First-principles data

When KAg3Se2 [C2/m] is calculated with WC (remark: doubtful: it includes the strain energy of another functional's geometry), the ΔEf is -0.38 eV atom⁻¹.

We ran PBE on an ultrathin sheet of ordered SiAs₀.₅P₀.₅ and found that its ΔEf is -0.12 eV atom⁻¹.